DFT results

| Crystal | Symmetry | Case | Theory | Work function [eV] |
|---|---|---|---|---|
| Fe$_2$Co$_3$Ga | P-3m1 | (11-20) facet | RPBE | 4.58 |
| CaLa8Sc7O24 | P-1 | (20-3) surface | GGA-PBEsol | 5.74 |
| Ti$_{10}$O$_{13}$ | C2/m | (40-3) facet | r²SCAN | 2.48 |
| Nb$_6$OsPt | Pm-3 | (312) facet | r²SCAN | 3.90 |
| antiperovskite Sc$_3$AlC | - | (210) facet | GGA-PBEsol | 3.26 |
| NbMoB | Cmcm | (150) surface | GGA-PBEsol | 4.58 |
| TlAs | P4/nmm | (102) facet | r²SCAN+rVV10 | 4.52 |
| alpha-Ta$_2$C | - | (0001) facet | r²SCAN | 4.95 |
| ThNi$_5$Si$_3$ | Cmcm | (130) facet, no spin | r²SCAN | 4.11 |
| KMo3Se3 | P63/m | (21-30) surface | r²SCAN | 3.74 |
| Ba3In4Bi4 | Immm | (011) surface | r²SCAN+rVV10 | 2.91 |
| K$_2$SnBi | Pbcm | (110) facet | r²SCAN+rVV10 | 1.86 |
| W7Mo5 | Cmmm | (061) surface | r²SCAN | 4.70 |
| Sr$_3$Mg$_2$In$_9$ | Immm | (100) facet | r²SCAN | 3.80 |
| BaGa4 | I4/mmm | (100) surface | r²SCAN+rVV10 | 3.58 |
| D019 WIr$_3$ | P6$_3$/mmc | (0001) facet | r²SCAN | 5.42 |
| Ti8Sb | R-3 | (10-10) surface | r²SCAN | 4.08 |
| PrNiBi$_2$ | P4/nmm | (101) facet, no spin | r²SCAN | 4.21 |
| Zr$_3$TaO | Pm-3m | (110) facet | r²SCAN | 3.06 |
| Ti$_4$N | Cmmm | (130) facet | r²SCAN+rVV10 | 3.92 |
| Zr$_2$TaC$_3$ | I4/mmm | (110) facet | r²SCAN | 3.48 |
| Nb2SiC | P63/mmc | (10-12) surface | r²SCAN | 3.65 |
| luberoite (Pt$_5$Se$_4$) | - | (001) facet | r²SCAN | 5.33 |
| L12 Cu$_3$Au | Pm-3m | (111) facet | r²SCAN | 4.89 |